Simulation summary

gaseous In(OH)(Me-amd)2, name: bis(N,N'-dimethylacetamidinato)(hydroxo)indium; ωB97X-D3(BJ); largest N-In-O angle: 119 degrees